Task: estimate the r2SCAN+rVV10 result for an unsupported 6-cation-layer HfO$_{2}$ (001) slab cleaved from the tetragonal P42/nmc phase (indexed on a 3.6 × 3.6 × 5.2 Å cell, with 1 HF taken up on each face per 25 Å² cell) (remark: not checked against measurements; the film left that phase as it relaxed, and what it became depends on the search; sensitive to the arrangement of H; the k-mesh can miss a band edge).
Answer: depth of the valence band maximum below the higher of the two surface vacuum levels 7.93 eV, ionisation potential referenced to the lower of the two faces' vacuum levels 7.71 eV, E$_{vac}$ − E$_{CBM}$ at the surface with the higher vacuum level 3.23 eV, electron affinity of the surface with the lower vacuum level 3.01 eV and theoretical band gap (counting any surface states) 4.70 eV

Task: estimate the one-shot HSE06 on r2SCAN+rVV10 orbitals and geometries result for a free-standing (100) film of 12 cation layers cut from tetragonal (P42/nmc) ZrO2 (indexed on a 3.6 × 3.6 × 5.2 Å cell, bare) (remark: not checked against measurements; the k-mesh can miss a band edge).
Answer: ionisation potential averaged over the two faces 6.67 eV, mean of the top- and bottom-surface EAs 1.52 eV and theoretical band gap (counting any surface states) 5.15 eV

Task: estimate the one-shot HSE06 on r2SCAN+rVV10 orbitals and geometries result for a free-standing Hf$_{0.5}$Zr$_{0.5}$O$_{2}$ slab (parent phase: polar orthorhombic Pca21, orientation: (111), cation layers: 5) (polar axis c, Hf and Zr in alternate planes, at +1.5% biaxial strain, with 1 × (OH⁻ added on the positive face and H⁺ added on the negative face) per 47 Å² cell) (remark: not checked against measurements; sensitive to the arrangement of H; the k-mesh can miss a band edge).
Answer: ionization potential (IP) on the positive-polarization side 7.32 eV, ionization potential (IP) of the negative polar face 6.63 eV, electron affinity E$_{vac}$ − E$_{C}$ on the side with positive bound polarization charge 2.03 eV, EA (negative polar face) 1.34 eV and theoretical band gap (counting any surface states) 5.29 eV

Q: What does HSE06 on r2SCAN+rVV10 geometries give for an unsupported 3-cation-layer slab model of the rutile (P42/mnm) SnO$_{2}$ (001) surface (bare) (remark: this method missed its lab check; the k-mesh can miss a band edge)?
A: The bulk-referenced ionization potential (average of the two surfaces) is 7.70 eV.